Calculated properties

When monoclinic Al6Be5O14 [P2_1] is calculated with DD-RSH-CAM, the calculated E_g is 9.90 eV. We ran DD-r²SCANH on trigonal AlF6LiMg [P321] and found that its calculated E_g is 14.69 eV.